With CCSD(T)//ωB97X-D3(BJ), we obtain for the gas-phase dissociation InCpMe2 → InCpMe + CH3 (remark: not checked against measurements) a 0 K bond dissociation energy of 2.50 eV.